According to ωB97M-V//r2SCAN+rVV10, the etch step (*O)2Si(OH)2 + HF(g) + H2O(g) → (*O)SiF(OH)2 + *OH + H2O(g) (HF breaking the Si-O back bond, with H2O as the proton's relay) on α-quartz SiO2(0001) with 9.7 geminal silanols per nm² (1.44 nm² cell) (remark: r2SCAN+rVV10 missed its lab check on barriers) has an activation barrier (from the adsorbed state) of 1.43 eV, a transition-state energy (relative to the separated reactants) of 0.51 eV and a reverse barrier (from the adsorbed products) of 0.57 eV.
According to r2SCAN+rVV10, the reaction AsHC(CH3)3* → AsH* + H* + CH2C(CH3)2(g) (β-hydride elimination; the group's β H atom goes to a surface Si atom that is two bonds from its site) at the two atoms of one dimer (Si-AsHC(CH3)3 and Si-H) on otherwise clean Si(001)-2×1 (2.36 nm² cell) (remark: not checked against measurements; a bare dimer is flat rather than buckled in some state) has an activation barrier of 1.40 eV and a reverse barrier (from the adsorbed products) of 0.53 eV.
According to rev-vdW-DF2//r2SCAN+rVV10, the reaction BCl2* → BCl* + Cl* (decomposition of an adsorbed fragment; the group's Cl moves to a surface Si atom that is two bonds from its site, and its B atom bonds to a surface Ge atom that is two bonds from its site) at the two atoms of one dimer (Si-BCl2 and Si-Cl) on otherwise adsorbate-free Si0.5Ge0.5(001) 2×1 surface, epitaxially strained to Si (−2.0%) (cell cross-section 2.36 nm² parallel to the surface) (remark: r2SCAN+rVV10 missed its lab check on barriers; a state with two lone dangling bonds may have a lower, spin-polarized form; one random arrangement of the alloy) has an activation barrier (from the start of the path) of 0.67 eV and a reverse barrier of 0.51 eV.
At the r2SCAN+rVV10 level, the reaction N-H* + SiMe3(NEt2) → N-SiMe3* + HNEt2 (SiMe3(NEt2) = (diethylamino)trimethylsilane) on amorphous Si3N4 with 4.3×10¹⁴ cm⁻² NH2 and 4.3×10¹⁴ cm⁻² NH (cell footprint 1.16 nm²) (remark: this method missed its lab check on barriers; its edge-sharing tetrahedra may be unusually reactive; one patch of a glass that a learned potential made; the slab has a lower form) shows an activation barrier (from the adsorbed state) of 1.48 eV and a transition-state energy (relative to the separated reactants) of 0.68 eV.